Simulation summary

Crystal, Space group, System, Theory, Remark, Result
InGaZnO4 (IGZO), P2/m, "Zn-vacancy pair (ZnGa–VGa), cation-ordered structure, total magnetic moment 4 μB for q = +2 and 3 μB for q = +1", DFT-r2SCAN, the same atoms are lower as another defect; one charge would lose its carrier to a band; depends on the cell's size; this method missed its lab check, (2+/+) thermodynamic transition level above the valence band edge -0.30 eV; (2+/+) thermodynamic transition level below the conduction band edge 2.09 eV
HfZrO4 (HZO), Pc, "N interstitial defect (N_i), overall spin moment 0 μB when the defect charge is -1, 1 μB when it is -2", DD-r2SCAN, one charge is never the lowest (negative U), (-/2-) thermodynamic transition level above the valence band edge 4.47 eV; (-/2-) thermodynamic transition level below the conduction band edge 1.86 eV
substitutional OH at the Te site in a freestanding GaTe monolayer, -, -, DFT-HSE06, such values missed their lab check, "(+/0) thermodynamic transition level above the valence band edge 1.10 eV; (+/0) thermodynamic transition level below the conduction band edge 1.07 eV; Fermi-level position of the +1/0 charge-state transition, with the vacuum level as zero -4.63 eV; (0/-) thermodynamic transition level above the valence band edge 1.40 eV; (0/-) thermodynamic transition level below the conduction band edge 0.77 eV; Fermi-level position of the 0/-1 charge-state transition, with the vacuum level as zero -4.32 eV"
wurtzite ZnO with Co on 4.17% of the cation sites, -, "stress-free, one quasi-random Zn46Co2O48 cell, lowest unconstrained path found for polarization reversal in 48 formula units", HSE06 on r2SCAN+rVV10 geometries, "a structure has almost no gap, so the k-mesh may be too coarse", calculated energy gap (at the transition state) 1.99 eV
Mg1 Se8 Zn7, F-43m, "Cr-on-Zn substitution (CrZn), alloy with ordered site occupancy, 4b crystallographic site with 4 adjacent selenium atoms, 2.47 Å away on average", DD-RSH-CAM, this method missed its lab check on levels, emission bandwidth at 300 K for electron capture by a center of charge +1 0.37 eV
zincblende gallium arsenide, -, "Na-on-Ga substitution (NaGa), charge -1, spin 1/2, about C3v symmetry, nucleus: As with 4 Ga at 2.45 to 2.46 Å, 3.59 Å from the atom with the most spin, mean of 3 alike", PBEsol on HSE06 geometries, the isotropic part lacks core polarization; in a test radical the isotropic part was over 25% off the all-electron value, ⁷⁵As isotropic hyperfine coupling constant a_iso 23.7 MHz; axial hyperfine interaction parameter b for ⁷⁵As (where A∥ = a + 2b) 17.0 MHz
F on O's site in amorphous Ga-Zn oxide (Ga:Zn = 1:1), -, "at an O site originally bonded to Ga at 1.86 Å, Ga at 1.87 Å, Zn at 1.93 Å, Fermi level at the conduction band minimum, against ½F2 and ½O2", HSE06 (relaxed in HSE06), a learned potential made the glass; not checked against measurements; one site in one model; includes a lasting rearrangement of the glass, formation energy of the defect in the -1 charge state -0.44 eV
"Hf0.5Zr0.5O2 (polar orthorhombic, No. 29) doped with Ba and W on 6.25% and 6.25% of the cation sites respectively", -, "fully relaxed at zero stress, one Hf14Zr14Ba2W2O64 special quasirandom structure, uniform switching path that exchanges the polar and spacer layers", r2SCAN+rVV10, -, average volume per cation in the transition-state structure 34.79 Å³; calculated energy gap (at the transition state) 3.04 eV
amorphous Ga-Zn oxide (Ga:Zn = 1:2), -, "Zn atom (bonded to 4 O; 3.40 Å from the defect) at interstitial H (charge -1; as a hydroxyl; nearest metals Zn at 2.2 Å, Zn at 2.4 Å, Zn at 2.4 Å, Zn at 2.4 Å and Zn at 2.7 Å)", DFT-r2SCAN, "such values missed their lab check; a learned potential made the glass; metals trap two of the electrons, and in HSE06 such forms are almost never as stable as charge +1; includes a lasting rearrangement of the glass", ⁶⁷Zn quadrupole coupling constant (C_Q) -13.2 MHz; asymmetry parameter η of the electric field gradient tensor 0.46
HF-modified α-Al2O3(0001) (2.9 molecules/nm² adsorbed on the bare surface), -, surface area of 1.37 nm² per cell, r2SCAN+rVV10, -, highest occupied state of the slab's upper half relative to the vacuum level -8.34 eV; conduction band minimum of the slab's upper half relative to vacuum -2.73 eV
"the aqueous cleavage of the Ge-Ge bond of Ge(OH)-Ge at a corner of a ten-atom cage cut from germanium and capped with H, as on a (111) face (a cluster model of germanium) by OH⁻", -, "3 further explicit waters, etchant at 1 mol/L, direct path with no adduct", PBE0-D3(BJ)/SMD//B3LYP-D4, this method missed its lab check; the vibrations don't confirm a saddle, "relative Gibbs free energy of TS1 (Ge-O bond making, Ge-Ge bond breaking, 25 °C, separated reactants = 0) 73.6 kJ/mol"
VN (vanadium nitride), P-6m2, "vacancy-mediated Cd diffusion, on the N sublattice, in a pair with one N vacancy", PBEsol on r2SCAN geometries, not checked against measurements; a structure wasn't relaxed in its final electronic state; an upper bound; activation energies built on it missed their lab check, "in-plane migration barrier, (001) plane 3.49 eV; upper limit on the migration energy for diffusion in all three dimensions 4.03 eV; highest saddle-point energy for solute jumps, relative to the most stable solute–vacancy pair 1.68 eV"
ferroelectric lithium tantalate, -, "Cu interstitial defect (Cu_i), dopant-favourable growth limit, μ_Cu − μ_Cu(elemental) = 0 eV", r2SCAN with HSE06 band edges, a lower state may be missing; the guest may have taken a host atom's site; not checked against measurements, charge-state +3 formation energy (E_F at the VB maximum) -6.07 eV; charge-state +2 formation energy (E_F at the VB maximum) -4.18 eV; charge-state +1 formation energy (E_F at the VB maximum) -1.34 eV; defect formation energy at mid-gap 1.25 eV
amorphous indium-zinc oxide (1:1 In:Zn), -, "O atom (neighbours Zn at 1.93 Å (which has 4 O), Zn at 1.95 Å (4 O), Zn at 2.17 Å (4 O), In at 2.20 Å (5 O); 2.61 Å from the defect) at an O vacancy (charge +2; the missing O was bonded to 1 In and 3 Zn; nearest metals In at 1.9 Å, Zn at 2.2 Å, Zn at 2.6 Å, Zn at 3.0 Å and Zn at 3.3 Å), 1 eV broadening, energies calibrated against the measured ZnO peak", r2SCAN with a full core hole, such values missed their lab check; a learned potential made the glass; includes a lasting rearrangement of the glass, rising-edge energy at 0.25 Mb in the O K-edge absorption spectrum 531.66 eV; intensity-weighted mean energy of the O K-edge absorption (528–548 eV) 538.51 eV; O K-edge XAS peak position (1st of 4 peaks) 534.8 eV; O K-edge absorption peak energy (2nd of 4 peaks) 537.3 eV; hν at O K-edge XAS peak 3 of 4 543.2 eV; location of the 4th of 4 maxima in the O K-edge absorption cross-section 546.3 eV
amorphous In-Zn oxide (In:Zn = 2:1), -, "In atom (bonded to 5 O; to 6 O without the defect; 2.73 Å from the defect) at an O vacancy holding two H (charge +2; as one H on metal and a hydroxyl; the missing O was bonded to 4 In; nearest metals In at 2.1 Å, In at 2.3 Å, In at 2.3 Å, In at 2.7 Å and Zn at 3.7 Å)", DFT-r2SCAN, "such values missed their lab check, which had only other elements; a learned potential made the glass", QCC C_Q for In-115 -119 MHz; asymmetry parameter η of the electric field gradient tensor 0.40
"step HCl* → Cl* + H* on the Si-terminated PtSi(011) surface, axes b < a < c, with a Pt precoverage of 7.6 nm⁻²", -, in-plane cell area 1.58 nm², harmonic transition-state theory on optB88-vdW//rev-vdW-DF2, the same calculation in rev-vdW-DF2 missed its lab check on clean surfaces' barriers; an adsorbed state may be short-lived; the layer has a lower arrangement that the search missed; the saddle has no imaginary mode on a rigid slab, log10 of the rate constant of the forward reaction in s⁻¹ at 200 °C 12.4; log10 of the rate constant of the forward reaction in s⁻¹ at 300 °C 12.3; log10 of the rate constant of the forward reaction in s⁻¹ at 400 °C 12.3
2H-stacked WS2 (P63/mmc) in which tellurium substitutes for 2.08% of the sulfur atoms (impurity density 7.7×10²⁰ cm⁻³), -, "bulk layered structure, periodically repeated neutral impurities, r2SCAN+rVV10 lattice of the pure host, spin-orbit coupling not included", TASK on r2SCAN+rVV10 geometries, the same calculation in HSE06 missed its lab check, calculated ΔE_g on doping (host-like band edges) -0.041 eV
"P21/c ZrO2 with 3.12% of the cations replaced by Be, charge-balanced by O vacancies at 1.56% site concentration", -, "epitaxial constraint: polar phase (001), biaxial strain 0%, orientation of lowest energy for this phase, 1 SQS, Zr31BeO63", HSE06 on r2SCAN+rVV10 geometries, not checked against measurements, energy referenced to the polar Pca21 film -60.1 meV per formula unit
cubic zinc selenide, -, "B-on-Se substitution (BSe), defect conc. 1E20/cm3, q = -1, 2 unpaired e⁻, excl. free-carrier scattering", r2SCAN + T-matrix and Boltzmann transport, this method missed its lab check on dopants that give free carriers; leaves out scattering by the defect's spin or reorientation, "κ_L (300 K, defect mass perturbation only) 16.5 W/(m K)"
amorphous InGaZnO_x (In/Ga/Zn molar ratio 4/1/1), -, "In atom (with a share of the trapped electrons; neighbours O at 2.06, 2.21, 2.25 and 2.29 Å; nearest metal In at 2.87 Å; 1.88 Å from the defect) at an O vacancy (charge 0; the missing O was bonded to 3 In and 1 Zn; nearest metals In at 1.9 Å, In at 2.2 Å, Zn at 2.5 Å, In at 2.6 Å and Ga at 3.2 Å)", r2SCAN ΔSCF, not checked against measurements; a learned potential made the glass, In 3d BE shift vs. mean In BE of the defect-free film -0.57 eV
monoclinic gallium oxide, -, "Zr-H pair (Zr_Ga–H_i), ground-state configuration in each charge state", DFT-HSE06, the pair may not be bound; not checked against measurements, (2+/0) thermodynamic transition level above the valence band edge 3.80 eV; pressure coefficient of the (+2/0) charge transition level with respect to the valence band edge 2 meV/GPa; pressure coefficient of E_C − ε(+2/0) 44 meV/GPa
amorphous In-Ga-Zn oxide (In:Ga:Zn = 5:1:3), -, "O atom (bonded to 3 In; 2.96 Å from the defect) at interstitial H (charge -1; as H on metal; nearest metals In at 1.8 Å, In at 1.9 Å, Zn at 2.8 Å, Ga at 2.9 Å and Zn at 3.2 Å)", HSE06 on r2SCAN geometries, "such values missed their lab check; a learned potential made the glass; usually not the lowest form at this charge; the sign means little, as η is near 1", ¹⁷O quadrupolar coupling constant C_Q 5.34 MHz
a-Nb2O5, -, "one triplet O2 molecule, at one cell's bottleneck, in a ring of 6 Nb and 6 O atoms, centred 2.33 Å from the nearest atom of the undisturbed glass, closest contact O to O 2.57 Å", transition-state theory on r2SCAN+rVV10, not checked against measurements; a learned potential made the glass; bonds of the glass change; the search can miss sites where the gas takes an electron or reacts; uncertain by an order of magnitude or more; a real film may be far more permeable, "log10 permeability coefficient (mol m⁻¹ s⁻¹ Pa⁻¹) for that cell at 25 °C, dilute gas -22.4; log10 permeability coefficient (mol m⁻¹ s⁻¹ Pa⁻¹) for that cell at 200 °C, dilute gas -19.7; log10 permeability coefficient (mol m⁻¹ s⁻¹ Pa⁻¹) for that cell at 400 °C, dilute gas -18.3"
amorphous In-Ga oxide (In:Ga = 1:2), -, "In atom (bonded to 6 O; 3.91 Å from the defect) at interstitial H (charge -1; as a hydroxyl; nearest metals Ga at 2.4 Å, Ga at 2.5 Å, Ga at 2.5 Å, In at 2.9 Å and Ga at 3.2 Å)", HSE06 on r2SCAN geometries, "such values missed their lab check, which had only other elements; a learned potential made the glass; metals trap two of the electrons, and in HSE06 such forms are almost never as stable as charge +1", QCC C_Q for In-115 -167 MHz